DFT results

1. monoclinic hafnia, Pd-on-Hf substitution (Pd_Hf), charge -3, spin 1/2, about C1 symmetry, nucleus: O with 4 Hf at 2.08 to 2.32 Å, 4.56 Å from the atom with the most spin: HSE06 oxygen-17 hyperfine interaction tensor eigenvalue closest to zero -2.73 MHz, intermediate-magnitude principal value of the ¹⁷O hyperfine tensor -2.75 MHz, largest-magnitude principal value of the ¹⁷O hyperfine tensor -5.21 MHz, core spin-polarisation contribution to A_iso(¹⁷O) 0.54 MHz
2. amorphous InGaZnO₄ with a surface OH density of 6.9 nm⁻², band of the In-O stretch of OH bonded to Ga and In (mixed with the Ga-O stretch of OH bonded to Ga and In; one mode per cell) at the reacting site before the step O-H* + O-AlMe2* → (O)2AlMe* + CH4 (earlier: AlMe3 monomer binds at O-H and loses Me as CH4), 1.2 nm² cell: PBEsol (remark: not checked against measurements; one small patch, and a learned potential made the glass; less sure, as it couples to atoms that were held) out-of-plane IR intensity per cell 1.9 km/mol
3. gas-phase oxygen transfer IrCp + N2O → IrOCp + N2: PW6B95-D3(BJ)//ωB97X-D3(BJ) (remark: the same calculation in ωB97M-V missed its lab check on activation energies; strong spin-orbit coupling is left out) ΔH‡(298 K) relative to separated reactants on the triplet surface -119.9 kJ mol⁻¹
4. decomposition of SiCl₃* to SiCl₂* + Cl* on Ru/Si-terminated RuSi(110) in the CsCl structure type, preloaded with 14.4 Si/nm², 0.97 nm² cell: optB88-vdW//rev-vdW-DF2 (remark: not checked against measurements; the surface itself rearranges) ΔE_rxn (species adsorbed separately) -0.06 eV
5. cubic diamond (carbon), N at a substitutional site paired with O at a substitutional site (N_C–O_C), charge 0, spin 1/2, about Cs symmetry, nucleus: C with 4 C at 1.49 to 1.55 Å, 1.49 Å from the atom with the most spin: r²SCAN on HSE06 geometries (remark: in a test radical the isotropic part was over 25% off the all-electron value) ¹³C Fermi contact term a -22.9 MHz, b(¹³C) (where A∥ = a + 2b) 0.89 MHz
6. pristine platinum (111) substrate, O atom (in CO; bonded to C) of reacted Mo(CO)6 (split into C5MoO5 (on Pt) and CO (on Pt)), coverage 0.94 per nm²: r²SCAN ΔSCF on r²SCAN+rVV10 geometries (remark: its lab check passed, but had no case like this; other products may be lower) O 1s core-level binding energy (CLBE, Fermi-level reference, aligned to one measured peak) 532.55 eV
7. bimolecular gas-phase exchange InH₂(CH₃) + AlH₃ → InH₃ + AlH₂(CH₃): r²SCAN-D4//ωB97X-D3(BJ) (remark: not checked against measurements) ΔH_rxn at 298 K -27.2 kJ mol⁻¹
8. fluorinated (1̄11)-oriented slab of monoclinic ZrO₂ with 18.0 × 10¹⁴ fluorine atoms per cm², reaction Zr(OCH3)* + F* + Si(CH3)3(OCH3)(g) → Zr(OCH3)2* + SiF(CH3)3(g) at a top Zr atom (originally bonded to 6 F; already out on the surface, 6.4 Å from its lattice site), in a rebuilt form of the surface, 1.33 nm² cell: rev-vdW-DF2//r²SCAN+rVV10 (remark: not checked against measurements; includes a rearrangement of the surface; the surface has many rebuilt forms, and lower ones may exist; the surface is metastable, as it has a lower form) reaction energy of the ligand's uptake -0.53 eV
9. Nb on Mo's site beside O on Te's site in free-standing monolayer 2H-MoTe2: HSE06 (remark: a lower bound, as the guest's own compounds aren't counted; not checked against measurements) Mo-rich neutral formation energy relative to bcc Nb for Nb and gas-phase O₂ for O -2.94 eV, Te-rich neutral formation energy relative to bcc Nb for Nb and gas-phase O₂ for O -3.44 eV
10. reaction SiHCl3* → SiHCl2* + Cl* on Si-terminated MnP-type RhSi(011) (axes b < a < c) precovered with 3.8 PF3 per nm², 1.58 nm² cell: r²SCAN+rVV10//rev-vdW-DF2 (remark: the same calculation in rev-vdW-DF2 missed its lab check on clean surfaces' barriers) activation energy (Ea) relative to the adsorbed reactant state 1.37 eV, transition-state level on the energy profile, with the gas-phase reactant as zero 0.90 eV
11. cobalt (#194), (404̄1) facet, unreconstructed, terrace ending in a close pair of planes, vicinal to (10-10), second lowest-energy edge termination in PBEsol, whose least coordinated atom is Co with 6 neighbours: r²SCAN+rVV10 on rescaled PBEsol geometries (remark: not checked against measurements) specific surface energy 2.91 J/m² [observed: Co (phase not stated): mean surface energy 2.282 J/m² (high temperature, printed temperature unit doubtful)]
12. ruthenium aluminide (#221), Cd diffusion by exchange with a vacancy, on Ru's site, paired with a vacancy of Ru: r²SCAN (remark: this method missed its lab check; an upper bound) extrinsic diffusion activation energy (fixed vacancy concentration) 2.11 eV
13. the gas-phase oxidative addition RhH(CO)3 + CH3OH → RhH2(CH3O)(CO)3: transition-state theory with Eckart tunneling on ωB97M-V//ωB97X-D3(BJ) (remark: this method missed its lab check on rates; may be far slower at low pressure) log10 rate constant (cm3 molecule-1 s-1, 100 °C, high-P limit) -35.5, log10 rate constant (cm3 molecule-1 s-1, 200 °C, high-P limit) -31.1, log10 rate constant (cm3 molecule-1 s-1, 300 °C, high-P limit) -28.2, log10 rate constant (cm3 molecule-1 s-1, 400 °C, high-P limit) -26.1
14. a bilayer of H-MoSTe (S-Mo-Te from the bottom) in AbA CaC stacking, sites lettered from the bottom, anions in capitals: LDA (remark: not checked against measurements; rough, as the gap is nearly or fully closed) E_VBM − E_vac (top side) -3.551 eV, CBM energy referenced to the top-surface vacuum level -3.545 eV
15. aqueous-phase Si–O bond breaking by OH⁻ in the Si(OH)₃-OC(O)CH₃ cluster modelling deposited SiO₂, 3 further explicit waters, etchant at 1 mol/L, associative path: LC-ωPBE-D3(BJ)/SMD//B3LYP-D4 (remark: this method missed its lab check; the change with temperature is unreliable) log10 of the per-bond transition state theory rate in s⁻¹ at 80 °C in 1 M etchant 5.1
16. MgZn7Se8 (F-43m), Mo on Mg's site, an ordered alloy: HSE06 dNN(Mo–Se) at q = +2 2.43 Å, molybdenum displacement from the lattice site in the +2 charge state 0.03 Å, dNN(Mo–Se) at q = +1 2.48 Å, molybdenum displacement from the lattice site in the +1 charge state 0.15 Å
17. α-cristobalite SiO₂(101) slab bearing 4.9 single silanols (≡Si-OH) per square nanometer of surface, band of the O-H stretch of weakly hydrogen-bonded OH bonded to Si (the lower in wavenumber of 2 such; 3 modes per cell) at the reacting site before the step O-H* + Hf(OiPr)4 → O-Hf(OiPr)3* + iPrOH, 1.6 nm² cell: PBEsol (remark: not checked against measurements) out-of-plane IR intensity per cell 43 km/mol
18. an O vacancy near the interface of amorphous La2O3 on amorphous SiO2, 1.2 Å into the amorphous SiO2 from interface 1, total charge 0, reaction: Si-Si + a free H atom → Si• + H-Si, or a bridge of H: r²SCAN+rVV10 (remark: one path at one site in one model; may include a change elsewhere in the stack; not checked against measurements) TS energy relative to the neutral site and a gas-phase H atom -0.17 eV, ΔEFS vs. the neutral site and an isolated H atom -1.42 eV
19. clean hexagonal La₂O₃(0001), etch step CHF3(g) → CHF2 (on 1 La and 1 O) + F (on 3 La), with the surface's La-O formed (CHF3 breaking its C-F bond), 1.20 nm² cell: r²SCAN+rVV10 scissile F–C bond length in the transition structure 1.87 Å, lower limit for the imaginary reaction-coordinate frequency of the activated complex 484 cm⁻¹
20. bulk ZrF4 (C2/c), etch reaction ZrF4(s) + 2 Hacnac(g) → ZrF2(acnac)2(g) + 2 HF(g) (acnac = 4-iminopent-2-en-2-olate): rev-vdW-DF2//r²SCAN+rVV10 (remark: only r2SCAN+rVV10 has a lab check's verdict) overall reaction energy, normalized per atom removed 1.99 eV
21. amorphous In-Ga oxide (In:Ga = 1:2), Ga atom (bonded to 4 O; 3.59 Å from the defect) at an O vacancy (charge 0; the missing O was bonded to 2 In and 1 Ga; nearest metals Ga at 1.6 Å, In at 1.7 Å, In at 2.7 Å, In at 2.9 Å and Ga at 3.4 Å): HSE06 on r²SCAN geometries (remark: such values missed their lab check; a learned potential made the glass) C_Q(⁷¹Ga) -7.1 MHz
22. amorphous Ga-Zn oxide (Ga:Zn = 1:1), Zn atom (bonded to 4 O; 2.46 Å from the defect) at interstitial H (charge +1; as a hydroxyl; nearest metals Zn at 2.5 Å, Ga at 2.5 Å, Ga at 2.5 Å, Ga at 2.6 Å and Zn at 2.8 Å): r²SCAN (remark: such values missed their lab check; a learned potential made the glass; includes a lasting rearrangement of the glass) ⁶⁷Zn quadrupolar coupling constant C_Q 20.1 MHz, quadrupolar asymmetry 0.65
23. reaction RuCp2(g) + 6 AlH3(N(CH3)3)(g) → RuAl6(s) + 6 N(CH3)3(g) + 5 C2H4(g) + 4 H2(g): optB88-vdW//rev-vdW-DF2 (remark: this method missed its lab check, putting depositions too far uphill) reaction energy (electronic) -1.36 eV, Gibbs reaction energy at 200 °C, all gases at 1 bar each -6.35 eV, Gibbs reaction energy at 300 °C, all gases at 1 bar each -7.46 eV, Gibbs reaction energy at 400 °C, all gases at 1 bar each -8.56 eV
24. 3-atom Nb cluster on CH₃-covered Si(111) with full coverage of one CH₃ on each top-layer Si atom, lowest flat-lying form: r²SCAN+rVV10 d_min(Nb-Nb) in the cluster 2.35 Å, nearest-neighbour distance to surface H 2.17 Å, Bader net charge on the supported cluster (positive = electron-deficient) 0.40 e, total Hirshfeld spin moment of the cluster 0.9 μB, cluster–substrate binding energy excluding the relaxation of the detached cluster (positive = bound) 1.14 eV